Be₃Fe (P4/mmm, #123), -0.8% [110] uniaxial strain
functional: r²SCAN
remark: not the ground state
density of states within about 0.4 eV of the Fermi energy: 0.348 states/eV per atom
highest phonon frequency at q = 0 for the cell used in the calculation: 618.8 cm-1
highest spin magnetic moment among all atomic sites: 1.687 μ_B
strain energy: 0.440 meV/atom
uniaxial stress σ (positive in tension): -1.959 GPa

AlCu₂Ti (P4mm, #99)
functional: r²SCAN
formation energy: -0.22 eV per atom

RbBrF₆ (R3̄m, #166), ε_biax = +3% in the (101̄0) plane
functional: HSE
calculated minimum direct energy gap: 5.407 eV
strain energy: 2.040 meV/atom
average of the two in-plane principal stresses (tension taken as positive): 0.572 GPa

2H-AlN, ε_biax = -2.4% in the (112̄0) plane
functional: GGA-PBEsol
strain energy: 14.71 meV/atom
average of the two in-plane principal stresses (tension taken as positive): -9.212 GPa

Pb₃Co₂Mn (Cmmm, #65)
functional: r²SCAN
density of states within about 0.2 eV of the Fermi energy: 0.408 states/eV per atom
spin polarisation of the electronic states near the Fermi level: 3.25 %
highest spin magnetic moment among all atomic sites: 3.953 μ_B

Hf3SnO8 (P-43m)
functional: DFT-LDA
mean atomic volume: 10.6 A^3/atom

TiGeO₄ (C222₁, #20)
functional: vdW-DF-cx
calculated minimum direct energy gap: 4.332 eV

BiLa₆PSe₄ (C2/m, #12)
functional: HSE
formation energy: -1.99 eV per atom

Zn₃Mg₄O₇ (I4/mmm, #139)
functional: GGA-PBEsol
remark: without LO-TO splitting
ω_max(Γ): 635 cm-1

SnGe (I2₁2₁2₁, #24)
functional: r²SCAN
density of states within about 0.2 eV of the Fermi energy: 0.041 states/eV per atom

InRh₃ (I4/mmm, #139), keeping the Pd₃In lattice
functional: r²SCAN
phonon-limited in-plane resistivity ρ_ab at 300 K: 54.59 micro-ohm cm
e-ph resistivity at 300 K (I ∥ c): 90.08 micro-ohm cm
EPC constant λ: 0.308
electronic mean free path ℓ at 300 K: 4.440 nm

ZnCuAuHf (F4̄3m, #216)
functional: r²SCAN
formation energy: -0.32 eV per atom

Zr3Mo (Cmmm), on the lattice of Ta3Mo
functional: r²SCAN
density of states within about 0.2 eV of the Fermi energy: 0.967 states/eV per atom

Al₂PSb (P4̄m2, #115), ε_biax = +1% in the (110) plane
functional: r²SCAN
mean atomic volume: 24.9 A^3/atom

SnGeS₄ (I4̄, #82)
functional: GGA-PBEsol
remark: without LO-TO splitting
ω_max(Γ): 385 cm-1

AlZn₂V (P4/mmm, #123), keeping the NbZn₂Al lattice
functional: DFT-LDA
density of states within about 0.2 eV of the Fermi energy: 0.390 states/eV per atom
⟨v_F⟩: 3.922 10⁵ m/s